{"compound": "LaHfPt", "space_group": "P4/nmm", "method": "r2SCAN", "nearest-neighbour Hf–Pt distance [Å]": 2.70, "nearest-neighbour La–Pt distance [Å]": 2.96}
{"compound": "MnPtCr2O8", "space_group": "Cmmm", "method": "r2SCAN+U", "absorption cross section per unit volume of a small sphere in water from 400 to 700 nm [μm²/μm³]": 6.2, "absorption cross section per unit volume of a small sphere in water from 700 to 1350 nm [μm²/μm³]": 9.1}
{"compound": "AcCd5", "space_group": "P6/mmm", "method": "r2SCAN", "DOS at the Fermi level (SOC included) [per eV per atom]": 0.36}
{"compound": "Na2GaBSe4", "space_group": "I-4", "method": "r2SCAN", "conduction-band density-of-states effective mass [m_e]": 0.26, "conduction-band effective DOS at 300 K [cm^-3]": 3.4e+18, "gap to the next-higher conduction band [eV]": 0.74, "hole eff. mass [m_e]": 0.55, "valence-band density-of-states effective mass [m_e]": 0.56, "N_v at 300 K [cm^-3]": 1.1e+19}
{"compound": "Cs4ReO5", "space_group": "I4", "method": "r2SCAN+rVV10", "electron mass m* in the basal (ab) plane [m_e]": 4.0, "electron m* (∥ c) [m_e]": 22}
{"compound": "K2RuBr6", "space_group": "C2/m", "method": "r2SCAN+rVV10", "m_e* [m_e]": 9.20}
{"compound": "Zr6PdTe2", "space_group": "P-62m", "method": "r2SCAN", "avg. Bader vol. (Zr) [Å³]": 18.4, "avg. Bader vol. (Pd) [Å³]": 25.8, "avg. Bader vol. (Te) [Å³]": 30.5}
{"compound": "BaAg2Ga3", "space_group": "Cmcm", "method": "r2SCAN", "V_zz(Ba) [×10²¹ V/m²]": -6.82, "quadrupole asymmetry parameter for barium": 0.35, "Ba quadrupolar coupling constant C_Q (absolute value) [MHz]": 38.9, "highest Ba NQR frequency [MHz]": 19.9, "V_zz(Ag) [×10²¹ V/m²]": 3.12, "quadrupole asymmetry parameter for silver": 0.62}